1. Sc4Sb2O (space group I4/mmm): r2SCAN meta-GGA shear modulus 43 GPa, Young's modulus 111 GPa
2. TaHf4C5 (space group R-3m): r2SCAN meta-GGA shear modulus 209 GPa, Young's modulus 497 GPa
3. Heusler Ru2TiAl (space group Fm-3m): r2SCAN meta-GGA shear modulus 98 GPa, Young's modulus 256 GPa
4. Be4ZnSe5 (space group I-4): r2SCAN+rVV10 shear modulus 50 GPa, Young's modulus 124 GPa